According to r²SCAN, ordered Mg<sub>0.75</sub>Cd<sub>0.25</sub>S (P-43m, #215) has an average volume per atom of 23.3 Å3/atom.

According to r²SCAN, Al2 Ge1 S1 (I-42d, #122) has a hydrostatic piezoelectric coefficient d<sub>h</sub> of 0.0 pC/N, a highest piezoelectric charge constant in shear of 4.4 pC/N and a maximum thickness-shear electromechanical coupling coefficient k² of 0.9 %.

At the Boltzmann equation in r2SCAN level, BaCa3SiN4 (I41/a) shows a Wigner coherence term as a fraction of the total lattice thermal conductivity at 300 K (r2SCAN, Boltzmann transport) of 61.87 %, a ratio of maximum to minimum directional lattice thermal conductivity at 300 K from the Boltzmann transport equation with the r2SCAN functional of 1.03, a lattice thermal conductivity along the least conductive direction at 300 K (r2SCAN) of 0.97 W m⁻¹ K⁻¹, a mean relative spectral width of the phonon modes at 300 K from Boltzmann transport theory at the r²SCAN level of 3.21 % and a r2SCAN BTE lattice thermal conductivity at 300 K, averaged over x, y and z of 0.98 W m⁻¹ K⁻¹.

At the r2SCAN+rVV10 level, Ag3 Br3 Hg1 (C2/m, #12) shows a density of 6.74 g/cc, a ΔE vs. competing phases of 117 meV/atom and a cohesion energy of 2.37 eV atom⁻¹.